orthorhombic InSBr (Pmn2₁) was studied in BEEF-vdW, where its volume per atom equals 33.2 Å3/atom.
Within DFT-PBEsol, monoclinic ScPbSnI₇ (Cm) is found to have an enthalpy of formation of -1.04 eV per atom.
monoclinic BiYS₃ (P2₁/m) was studied in DFT-HSE06, where its calculated E_gap equals 1.59 eV.
Within r2SCAN+rVV10, Na2PdO2 (R-3m) (remark: doubtful: it includes the strain energy of another functional's geometry) is found to have an enthalpy of formation of -0.79 eV per atom.
monoclinic PbCO₂Cl (C2/m) was studied in DFT-HSE06, where its calculated E_gap equals 4.30 eV.
orthorhombic Ga₆Ir₂CeLa (Amm2) was studied in DFT-PBEsol, where its DOS near EF (about ±0.4 eV) equals 1.228 states/eV per atom and its mixing energy relative to LaIrGa₃ and CeIrGa₃ in the I4mm structure equals 5.420 meV per atom.
Within PBE0, monoclinic BiScO₃ (Cc) is found to have a calculated E_gap of 4.72 eV.
tetragonal Al₃Ru₂Ca (P4/mmm) was studied in DFT-HSE06, where its DOS near EF (about ±0.2 eV) equals 0.351 states/eV per atom.
tetragonal Ta₄N₃ (I4/mmm) was studied in HISS, where its volume per atom equals 11.6 Å3/atom.
Within PET-OMat-S (machine-learned potential), cubic Ba₂Sb (Fm3̄m) is found to have a bulk modulus K of 22 GPa.
tetragonal ordered Mg₀.₇₅Zn₀.₂₅O (P4/mmm) was studied in TM, where its volume per atom equals 9.5 Å3/atom.
orthorhombic CaO₂ (Pna2₁) was studied in AM05, where its volume per atom equals 12.4 Å3/atom.
Within DFT-PBEsol, RbBe4As3 (P4/mmm) (remark: without LO-TO splitting) is found to have a maximum zone-center phonon frequency (no LO-TO splitting) of 554 1/cm.
rhombohedral Gd₃MgO (R3̄m) was studied in DFT-PBEsol, where its volume per atom equals 22.3 Å3/atom.
rhombohedral BiSb₃ (R3̄m) was studied in SevenNet-l3i5 (machine-learned potential), where its enthalpy of formation equals -0.01 eV per atom.
Within PET-OMat-S (machine-learned potential), rhombohedral In₃PO₇ (R3m) is found to have an elastic stiffness coefficient c44 of 37.52 GPa, a polycrystalline Poisson's ratio ν (Hill average) of 0.390, a longitudinal wave velocity of the polycrystalline aggregate of 5.270 km/s, a S-wave velocity of the polycrystalline material of 2.237 km/s and a Debye temperature from elastic constants of 309.0 K.